Simulation summary

Pr-Cu-Ga compound PrCu₃Ga₂ (space group #65), (110) slab by DFT (r2SCAN) → non-dissociative NH$_{3}$ adsorption energy with the r2SCAN functional -0.82 eV
Fe2SiO4 (space group Pnma) by hybrid DFT (HSE06) → theoretical lowest direct bandgap 3.21 eV, mass density 4.40 g/cm³, energy above the convex hull of competing phases -30 meV per atom; vs observed: density 4.393 g/cm³ (fayalite, at STP)
SrPbO3 (space group P-1), (111) surface by DFT (r2SCAN) → surface energy γ 0.71 J/m^2
HoFeC2 (space group Amm2) by DFT (r2SCAN) → volume per atom 12.1 Å3/atom
ordered TaW$_{2.5}$Mo$_{2.5}$ (space group C2/m, monoclinic) by DFT (r2SCAN) → G-modulus 133 GPa, Young's modulus 345 GPa
La$_{2}$BiN (space group P4/nmm, tetragonal), interstitial H atom ($\mathrm{H_{i}}$) by r2SCAN+rVV10 → H–host binding energy for a single guest atom -0.01 eV, lattice volume expansion due to a single hydrogen interstitial 3.7 Å3, change in total magnetization of the cell upon insertion of one H atom 0.00 Bohr magnetons
eta-Hf$_{3}$N$_{2}$ by DFT (PBEsol) → net magnetic moment μ 0.00 Bohr magnetons per atom
MgCu$_{2}$Ga$_{3}$(110) surface (space group P4mm, tetragonal) by DFT (r2SCAN) → surface energy γ 0.92 J/m^2